Calculated properties

| formula | space group | system | theory | remark | result | measured |
|---|---|---|---|---|---|---|
| alpha-quartz-type CO<sub>2</sub> | - | at a pressure of 2.5 GPa | DFT (PBEsol) | - | lattice parameter a 4.008 Å; c-axis length 4.581 Å; density ρ 3.440 g/cm3; ⟨d<sub>NN</sub>⟩ 1.391 Å; shortest bond length from C to its first coordination sphere 1.391 Å; longest C bond length in the first coordination shell 1.397 Å | CO2 (dry ice, Pa-3) at ambient pressure: density 1560 kg/m³ |
| CaTiMoO<sub>6</sub> | P312, trigonal | uniaxial strain ε = +2% along [0001] | DFT (r2SCAN) | - | energy relative to the unstrained structure 1.131 meV atom⁻¹; uniaxial stress σ (positive in tension) 1.921 GPa | - |
| InGaSe<sub>3</sub> | R32, rhombohedral | - | DFT (PBE) | - | average volume per atom 24 A^3/atom | - |
| Ga<sub>3</sub>AlB<sub>2</sub>N<sub>6</sub> | Cm, monoclinic | - | PET-OMAD-S (machine-learned potential) | without LO-TO splitting | highest phonon wavenumber at q = 0 (without LO–TO splitting) 953 cm^-1 | - |
| SnCdSe<sub>2</sub> | - | free-standing 2D crystal, uniaxial strain of +0.75% parallel to the shortest primitive vector | DFT (r2SCAN) | doubtful | ionisation energy 5.7 eV | - |
| 1T-HfS<sub>2</sub> | - | - | DFT (LDA) | - | arithmetic mean of the Voigt and Reuss shear moduli 32.88 GPa; Young's modulus (Voigt–Reuss–Hill average) 79.40 GPa; elastic constant C<sub>11</sub> 157.2 GPa; elastic constant C<sub>12</sub> 30.48 GPa; elastic constant C<sub>13</sub> 9.55 GPa | - |
| NaP<sub>2</sub>BiSe<sub>6</sub> | P2<sub>1</sub>, monoclinic | under biaxial strain of +0.5% in the (001) plane | DFT (PBE) | - | lattice parameter a 7.083 Å; cell parameter along the b axis 7.641 Å; c-axis length 9.986 Å; density ρ 4.722 g/cm3; ⟨d<sub>NN</sub>⟩ 2.361 Å; shortest bond length from Bi to its first coordination sphere 2.877 Å | - |
| Sn<sub>2</sub>Ge<sub>2</sub>P<sub>2</sub>IBr | - | free-standing 2D crystal | HSE06+D3(BJ) | doubtful | ionisation energy 5.5 eV | - |
| Rb<sub>3</sub>CrBr<sub>6</sub> | I4/mmm, tetragonal | at a pressure of 4 GPa | AM05 | - | magnetic moment 0.3 μ_B/atom | - |
| Al<sub>4</sub>As<sub>3</sub>Sb | Amm2, orthorhombic | constrained to the Ga<sub>4</sub>As<sub>3</sub>Sb lattice | DFT (PBEsol) | - | bulk modulus 70 GPa | - |
| YSc<sub>3</sub>InN<sub>5</sub> | Cm, monoclinic | - | DFT (PBEsol) | - | ΔE<sub>f</sub> -1.6 eV per atom | - |
| RuRh<sub>2</sub>CoAl<sub>4</sub> | P4mm, tetragonal | - | DFT (PBE) | - | average DOS within approximately ±0.2 eV of the Fermi level 0.312 states/eV per atom | - |